DFT results

O-deficient site (V_O) with 2 H added, close to the a-HfO$_2$/a-InGa$_3$Zn$_2$O$_8$ interface, 5.8 Å from interface 1 on the amorphous HfO$_2$ side / HISS (remark: one site in one model; one charge is only metastable; the passivant doesn't stay bonded at the defect; the same calculation in HSE06 missed its lab check) / E(+4/+3) − E$_V$, with E$_V$ of amorphous InGa$_3$Zn$_2$O$_8$ 5.46 eV
Sn on Ga's site near the interface of amorphous Al2O3 on amorphous InGa3Zn2O8, 0.7 Å into the amorphous InGa3Zn2O8 from interface 1 / TASK (remark: one site in one model; a metastable level in HSE06; the glass itself may hold the carrier; includes a wider rearrangement of the stack; the same calculation in HSE06 missed its lab check) / E(0/-1) − E$_V$, with E$_V$ of amorphous InGa$_3$Zn$_2$O$_8$ 1.88 eV